Compound & Space group & Case & Theory & Result \\
\hline
GaNiFe2 & P4/mmm, No. 123 & - & DFT-LDA & DOS within ~0.4 eV of EF 0.818 states/eV per atom; degree of spin polarisation around EF -42.03 %; largest single-site spin moment (m_max) 2.268 Bohr magnetons \\
Al4Ni16Nb3Ta & P-43m, No. 215 & - & r2SCAN meta-GGA & DOS within ~0.4 eV of EF 0.831 states/eV per atom \\
Ba2Ta15O32 & R-3 & - & DFT (PBEsol) & DOS within ~0.4 eV of EF 0.198 states/eV per atom; Voigt–Reuss–Hill shear modulus 72.17 GPa; polycrystalline Young's modulus (Hill) 183.9 GPa; elastic stiffness coefficient c11 247.2 GPa; elastic stiffness coefficient c12 77.45 GPa; elastic stiffness coefficient c13 97.21 GPa \\
SbAsAg2Se4 & P2/m, No. 10 & - & r2SCAN meta-GGA & DOS within ~0.4 eV of EF 0.144 states/eV per atom; ΔH_mix relative to SbAgSe2 (R-3m) and AsAgSe2 (R-3m) 11.21 meV/atom \\
TiAg2Al9 & P4/mmm & - & OFR2 & DOS within ~0.4 eV of EF 0.414 states/eV per atom \\
Cu2CaSr2 & P4/mbm, No. 127 & neutral Ar_i, 30-atom cell & DFT (PBEsol) & DOS within ~0.4 eV of EF 0.688 states/eV per atom \\
ZrTaSe4 & P-3m1 & Br substituting for Se (next to 3 Ta), 1 in 16 & rVV10 & DOS within ~0.4 eV of EF 0.365 states/eV per atom \\
A15 PdV3 & Pm-3n, No. 223 & Zn_V, 8.33% Zn & HSE06 hybrid DFT & DOS within ~0.4 eV of EF 0.675 states/eV per atom \\